DFT results

Crystal; System; Method; Remark; Result
hydroxylated β-Ga2O3(010), with 5.8 terminal OH and 5.8 bridging OH per nm²; "reaction O-InEt2* + H2O → O-InEt(OH)* + C2H6 (co-reactant's ligand exchange; following O-H* + InEt3 → O-InEt2* + C2H6; the grafted In is bonded to one O and two OH of the surface), 1.37 nm² cell"; r2SCAN+rVV10; not checked against measurements; "adsorption energy prior to reaction, negative for binding -0.82 eV; reaction energy from separated reactants to separated products -1.04 eV; energy change from the separated reactants to the separated products, at the energetically preferred site found -1.83 eV; energy change from separated reactants to products still adsorbed on the surface -1.37 eV; ΔE_des of the gaseous product 0.34 eV"
AlN; Al-site Re (Re_Al), charge -1, spin 5/2, about C3v symmetry, nucleus: Al with 4 N at 1.88 to 1.90 Å, 5.3 Å from the atom with the most spin, mean of 6 alike; HSE06; -; "²⁷Al quadrupolar coupling constant 2.06 MHz; η 0.35; local spin population from Voronoi analysis 0.003 electrons; spin-up minus spin-down s occupation in the atom's PAW sphere 0.001 electrons; p-projected spin magnetization within the atom's PAW sphere 0.001 electrons"
aminated m-HfO2(001) surface with bridging NH2 and bridging OH coverages of 3.8 and 3.8 nm⁻², respectively; As atom (bonded to 3 H, and to Hf of the surface) of intact adsorbed AsH3, coverage 0.95 per nm²; r2SCAN ΔSCF on r2SCAN+rVV10 geometries; "its lab check passed, but had no case like this; the surface is metastable, as it has a lower form; its calibration, in a metal, may not carry over"; BE(As 3d5/2) relative to E_vac of the surface prior to adsorption (single-line experimental calibration) 47.85 eV
Ge(100) 2×1 with both atoms of every dimer bearing one H, after 2.3 HCl per nm² have adsorbed; 1.28 nm² cell; RPBE//r2SCAN+rVV10; "a rebuilt layer, which a real surface needn't reach; r2SCAN+rVV10 missed its lab check on level shifts"; change in vacuum level on surface modification, aligned to the potential in the slab interior 0.59 eV